Calculated properties

With DFT-r2SCAN, we obtain for monoclinic TbTm3P4O16 (Cm) a P–O nearest-neighbor distance of 1.54 Å, a Tm–O nearest-neighbor distance of 2.26 Å and a Tb–O nearest-neighbor distance of 2.29 Å.